Simulation summary

compound & case & functional & remark & E$_{t}$ − E$_{v}$ (+1/0), 4H-SiC [eV] \\
\hline
Sb on Si's site near the interface of nitrided SiO2 on the polar faces of 4H-SiC & 3.1 Å inside 4H-SiC at interface 1 with nitrided SiO$_{2}$ (Si face, (0001)) & DFT (r2SCAN) & one site in one model; the same calculation in HSE06 missed its lab check & 2.43 \\